Computed values

When lanthanum samarium rhodium silicide (LaSmRh₄Si₄) (Cmmm, no. 65) is calculated with DFT-PBEsol, the mean distance from La to its 16 nearest neighbours is 3.206 Å.

When Mg₃LaY₂Zn₆In₃ (C2, no. 5) is calculated with DFT (r2SCAN), the mean distance from La to its 16 nearest neighbours is 3.449 Å and the mean distance from Y to its 16 nearest neighbours is 3.426 Å.

When lanthanum yttrium copper silicide (LaYCu₄Si₄) (Cmmm, no. 65) is calculated with DFT (r2SCAN), the mean distance from La to its 16 nearest neighbours is 3.162 Å.